First-principles data

compound  case  theory  remark  total gold spin population [electrons]  total antimony spin population [electrons]  total silicon spin population [electrons]
diamond cubic Si  (Au_Si + Sb_Si) complex, q = 0, S = 1, approx. C3v  DD-PBE0 on HSE06 geometries  the ground state is unsure  0.34  0.01  1.64